Computed values

Task: estimate the RPBE//rev-vdW-DF2 result for the reaction H2* → 2 H* on Si-terminated MnP-type RhSi(011) (axes b < a < c) precovered with 8.8 Cl per nm² (1.58 nm² surface supercell) (remark: not checked against measurements).
Answer: reaction energy with each species adsorbed separately -0.48 eV

Task: estimate the r2SCAN+rVV10 result for rutile TiO2 with 1 Bi for Ti and 1 F for O in 16 formula units (lowest arrangement found, stress-free, space group Fmm2, the ideal rutile cell's axes a ≤ b) (remark: not checked against measurements; the rutile cell can't hold a distortion that may lower it).
Answer: a 4.633 Å, length of lattice vector b 4.633 Å, c lattice parameter 3.005 Å, formula-unit volume 32.25 Å^3 and largest absolute difference between a cell angle and 90° 1.3 degrees

Task: estimate the LAK on r2SCAN geometries result for an H atom (of a hydroxyl; nearest O at 1.002 and 1.54 Å; its O has Ga at 1.90 Å (which has 5 O), Zn at 1.95 Å (4 O), In at 2.65 Å (6 O)) at interstitial H (charge -1; as a hydroxyl; nearest metals Ga at 2.4 Å, Ga at 2.5 Å, Zn at 2.5 Å, In at 2.7 Å and In at 2.7 Å) in amorphous In-Ga-Zn-O (In:Ga:Zn = 3:2:1) (remark: such values missed their lab check, which had only other elements; a learned potential made the glass; it may ionize in a larger cell; metals trap two of the electrons, and in HSE06 such forms are almost never as stable as charge +1).
Answer: ²H QCC (C_Q) 0.174 MHz and asymmetry parameter η of the electric field gradient tensor 0.13

Q: What does HSE06 hybrid DFT give for a Ga vacancy near the interface of HfO2 on GaN(0001) (6.1 Å into the GaN from interface 1, the Ga face, (0001), of GaN against HfO2, at a site bonded to 4 N) (remark: one site in one model; the defect moves or rebonds away from this site; this method missed its lab check)?
A: The ε(+3/0) − E_VBM, GaN is 1.09 eV, the (+3/0) charge transition level below the CBM of GaN is 2.12 eV, the E_t − E_v (+3/0), a-HfO₂ is 2.21 eV and the energy from the +3/0 transition level up to the amorphous HfO₂ CBM is 3.34 eV.

Q: What does DFT (PBEsol) give for the band of the skeletal bend at N bonded to two C, Hf and Ir (mixed with the Hf-N stretch of N bonded to two C, Hf and Ir; the higher in wavenumber of 2 such; one mode per cell) at the reacting site after the step Hf(NMe2)4 → Hf(NMe2)3* + NMe2* on bare Ir(111) (1.0 nm² cell) (remark: such values missed their lab check in r2SCAN+rVV10; the product may have lower forms)?
A: The harmonic frequency is 520 cm^-1.

Q: What does PBEsol ΔSCF on r2SCAN+rVV10 geometries give for a C atom (in C6H16HfN2O; bonded to 3 H and N; one of 2 alike) of the adsorbed product of the step O-Hf(NEtMe)3* + O → O-HfO(NEtMe)2* + NEtMe (earlier: Hf(NEtMe)4 binds at O-H and loses NEtMe as HNEtMe) on α-cristobalite SiO₂(101) with 4.9 Q³ silanols/nm² (adsorption density 0.61 nm⁻²) (remark: its lab check passed, but had no case like this; the product may have lower forms)?
A: The C 1s binding energy (referenced to the vacuum level of the adsorbate-free surface, calibrated to one measured line) is 291.34 eV.

Task: estimate the HSE06+D3(BJ) result for a Se vacancy with added NH near the interface of amorphous HfO2 on monolayer WSe2 (1.6 Å into the monolayer WSe2 from interface 1) (remark: one site in one model; the passivant doesn't stay bonded at the defect; this method missed its lab check).
Answer: a_iso (14N, atom with the most spin, q = +1) 27.1 MHz

Q: What does rev-vdW-DF2//r2SCAN+rVV10 give for the etch step CH3F(g) → CH3 (on 1 O) + F (on 1 Al), with the surface's O-Al and O-Al formed, and O-Al parted (CH3F breaking its C-F bond) on clean amorphous Al₂O₃ surface (1.11 nm² supercell) (remark: not checked against measurements; one patch of a glass that a learned potential made)?
A: The energy change on adsorption of the intact reactant (negative if bound) is -0.82 eV and the ΔE (separated reactants → product) is -2.03 eV.

Task: estimate the B3LYP-D4/C-PCM result for the intermediate in the aqueous cleavage of the Zn-O bond of Zn(OH)(H2O)2-OIn(OH)2(H2O) (a cluster model of an oxide of In, Ga, Zn or Sn, such as IGZO or ITO) by HF2⁻ (3 further explicit waters, etchant at 1 mol/L, a path on which the metal first binds the new group; at this point: with the bond whole and a new group other than water on the metal).
Answer: Zn(central)–O(leaving) bond length 2.004 Å, new Zn–F bond length 1.916 Å and angle subtended at the central atom by the added group and the leaving group 112 degrees

Q: What does HSE06 hybrid DFT give for La on Hf's site next to Y on Hf's site in monoclinic HfO2 (space group P21/c) (charge -1, spin 1/2, about C1 symmetry, nucleus: Hf with 7 O at 2.04 to 2.22 Å, 3.0 Å from the atom with the most spin) (remark: this charge is never the stable one; the isotropic part lacks core polarization)?
A: The isotropic component of the ¹⁷⁷Hf hyperfine tensor is -6.62 MHz and the axial part (A∥ − A_iso)/2 of the ¹⁷⁷Hf hyperfine tensor is -0.35 MHz.

Q: What does r2SCAN meta-GGA give for an O atom (bonded to 4 Zn at 1.89 to 2.10 Å) in a-GaZnO (Ga:Zn = 1:2) (defect-free quenched configuration #6) (remark: such values missed their lab check; a learned potential made the glass)?
A: The oxygen-17 quadrupolar coupling C_Q is 2.87 MHz and the asymmetry parameter η of the electric field gradient tensor is 0.51.

Task: estimate the HSE06 on r2SCAN geometries result for a Ga atom (bonded to 4 O at 1.80 to 1.92 Å) in a-GaZnO (Ga:Zn = 5:1) (defect-free quenched configuration #6) (remark: such values missed their lab check; a learned potential made the glass).
Answer: nuclear quadrupole coupling constant C_Q of ⁷¹Ga -29.5 MHz

Q: What does r2SCAN ΔSCF give for an O atom (neighbours Ga at 1.80 Å (which has 4 O), Ga at 1.89 Å (3 O), Zn at 1.95 Å (5 O); 3.0 Å from the defect) at an O vacancy with one H 3.2 Å away (charge -1; as H on metal; the missing O was bonded to 1 In, 1 Ga and 2 Zn; the metals nearest to the vacant site are Ga at 1.5 Å, In at 1.9 Å, Zn at 2.2 Å, In at 3.0 Å and In at 3.6 Å) in amorphous In-Ga-Zn-O (In:Ga:Zn = 2:1:2) (remark: not checked against measurements; a learned potential made the glass; metals trap two of the electrons, and in HSE06 such forms are almost never as stable as charge +1; without the cell's charged background, about 0.2 eV higher per unit of positive charge)?
A: The O 1s core-level shift (CLS) from the mean O binding energy in the pristine film is -0.10 eV.

Task: estimate the r2SCAN meta-GGA result for an O atom (bonded to 1 Ga and 2 Zn; 3.68 Å from the defect) at an O vacancy with one H 3.1 Å away (charge -1; as H on metal; the missing O was bonded to 2 Ga and 1 Zn; the metals nearest to the vacant site are In at 1.8 Å, Zn at 2.1 Å, Ga at 2.7 Å, In at 3.0 Å and Ga at 3.1 Å) in amorphous In-Ga-Zn-O (In:Ga:Zn = 1:1:2) (remark: such values missed their lab check; a learned potential made the glass; it may ionize in a larger cell; metals trap two of the electrons, and in HSE06 such forms are almost never as stable as charge +1).
Answer: oxygen-17 quadrupolar coupling C_Q 5.93 MHz and asymmetry parameter η of the electric field gradient tensor 0.26

Q: What does HSE06 (partly with r2SCAN force constants) + T-matrix and Boltzmann transport give for S on C's site in 3C-SiC (space group F-43m) (charge +1, 1 unpaired electron, no free-carrier scattering, 1e20 defects/cm³) (remark: the same calculation in r2SCAN missed its lab check on dopants that give free carriers; the defect's scattering is probably a little low; leaves out scattering by the defect's spin or reorientation; may not be converged in the phonon mesh)?
A: The κ_L (300 K, boundary MFP 20 nm) is 31.3 W/m-K, the κ_L (300 K, boundary MFP 100 nm) is 73.0 W/m-K and the κ_L (300 K, boundary MFP 1000 nm) is 148 W/m-K.

Task: estimate the r2SCAN meta-GGA result for K-for-Ti substitution in amorphous Ti₃₈B₂₅N₃₇ (average over sites) (remark: not checked against measurements; a learned potential made the glass; only 1 site gave a value; sites were chosen for an easy hop of the host's atom).
Answer: migration energy for exchange with a neighbouring Ti vacancy 0.20 eV

Task: estimate the HSE06 on r2SCAN geometries result for a Zn atom (bonded to 4 O at 1.95 to 2.02 Å) in amorphous In-Ga-Zn-O (In:Ga:Zn = 1:1:4) (defect-free quenched configuration #5) (remark: such values missed their lab check; a learned potential made the glass).
Answer: QCC C_Q for Zn-67 -8.7 MHz

Q: What does RPBE-D3(0) on r2SCAN+rVV10 geometries give for one S atom on free-standing graphene with a single C vacancy whose 3 rim atoms are replaced by N (remark: barely checked against measurements)?
A: The binding energy at the most stable site (relative to the free atom, positive if bound) is 1.94 eV and the ΔE_trap at the deepest site (relative to a pristine-sheet adatom, negative if trapped) is -1.33 eV.

Task: estimate the HISS result for a H interstitial neighboring a Zn substitutional on Ga in β-Ga₂O₃ (space group C2/m) (Ga site type: 4 × O at mean 1.84 Å, spin polarization 1 μB at q = +1 and 0 μB at q = 0).
Answer: mass-weighted displacement ΔQ between charge states +1 and 0 2.81 amu^½ Å and peak atomic displacement for the +1/0 charge-state pair 0.18 Å

Q: What does r2SCAN meta-GGA give for an In atom (bonded to 6 O and 1 H; to 6 O without the defect; 2.23 Å from the defect) at interstitial H (charge -1; as H on metal; nearest metals In at 1.7 Å, In at 2.2 Å, In at 2.6 Å, In at 2.8 Å and In at 2.9 Å) in amorphous form of In₂O₃ (remark: such values missed their lab check, which had only other elements; a learned potential made the glass; usually not the lowest form at this charge)?
A: The ¹¹⁵In nuclear quadrupole coupling constant (C_Q) is 229 MHz and the asymmetry parameter η of the electric field gradient tensor is 0.42.

Q: What does r2SCAN meta-GGA give for Au migration by the interstitial mechanism in Si2N2O (space group Cmc21) (path: the lowest for long-range travel along one line, charge +1) (remark: not checked against measurements)?
A: The migration energy E_m at ΔV/V_0 = -1.5% (hydrostatic) is 0.620 eV, the migration energy E_m at ΔV/V_0 = +1.5% (hydrostatic) is 0.483 eV, the activation energy for migration under -2% biaxial strain in the (001) plane is 0.787 eV, the activation energy for migration under +2% biaxial strain in the (001) plane is 0.367 eV, the migration energy at -1% strain under uniaxial stress along [100] is 0.560 eV and the migration energy at +1% strain under uniaxial stress along [100] is 0.539 eV.

Q: What does HSE06 hybrid DFT give for a Si substitutional on Al neighboring a B substitutional on Al in 2H-AlN (charge 0, spin 1/2, about C1 symmetry, nucleus: Si with 4 N at 1.69 to 1.80 Å, part of the defect, 3.78 Å from the atom with the most spin) (remark: the isotropic part lacks core polarization)?
A: The weakest principal silicon-29 hyperfine coupling is -0.10 MHz, the intermediate-magnitude principal value of the ²⁹Si hyperfine tensor is 0.27 MHz and the ²⁹Si A-tensor eigenvalue of greatest magnitude is 0.44 MHz.

Task: estimate the ωB97M-V/SMD//B3LYP-D4 result for the aqueous cleavage of the Si-O bond of Si(OSiH3)F2-OSiH3 (a cluster model of SiO2) by HF2⁻ (4 further explicit waters, etchant at 1 mol/L, associative path) (remark: this method missed its lab check; rough, as its top isn't a saddle).
Answer: largest free energy barrier at 25 °C measured from the reactants or any preceding minimum 26.5 kJ mol⁻¹ and log₁₀(k_TST/s⁻¹) per bond (25 °C, [etchant] = 1 M) 8.1

Q: What does LAK on r2SCAN geometries give for an H atom (neighbours Zn at 1.68 Å (which has 3 O), Zn at 1.72 Å (3 O); nearest O at 2.60 and 2.82 Å) at an O vacancy holding one H (charge 0; as H on metal; the missing O was bonded to 1 Ga and 3 Zn; nearest metals Zn at 1.9 Å, Zn at 2.1 Å, Ga at 2.1 Å, Zn at 3.0 Å and Ga at 3.3 Å) in amorphous Ga-Zn oxide (Ga:Zn = 1:1) (remark: not checked against measurements; a learned potential made the glass; the structure isn't a minimum in HSE06; it may ionize in a larger cell; this form is never the stable one in HSE06)?
A: The ¹H Fermi contact hyperfine coupling is 13.1 MHz, the smallest-magnitude eigenvalue of the ¹H hyperfine matrix is 11.7 MHz, the middle eigenvalue of the ¹H hyperfine matrix (ordered by magnitude) is 11.8 MHz and the principal ¹H hyperfine coupling constant of greatest magnitude is 15.7 MHz.